Formula; Space group; measured; Method; Remark; Formation energy [eV/atom]
Na2AgCuSe2; #187; -; r²SCAN; -; -0.67
Be3CdZn3Te7; #160; -; HSE06; doubtful: it includes the strain energy of another functional's geometry; -0.50
Mg3Sc3Zn2Al; #189; -; LDA; -; -0.21
LaNiIn2Si; #44; -; PBEsol; -; -0.39
BaSrMg4In2Ga2; #38; -; MS0; -; -0.35
Cs3RbN6Cl2; #75; -; r²SCAN+D3(BJ); doubtful: it includes the strain energy of another functional's geometry; -0.92
InCuSe2; R-3m; InCuSe2 (I-42d): formation enthalpy -200 kJ/mol; r²SCAN; -; -0.39
ScIn4N5; I-4m2; -; PET-OMat-S+D3(BJ) (machine-learned potential); -; -0.38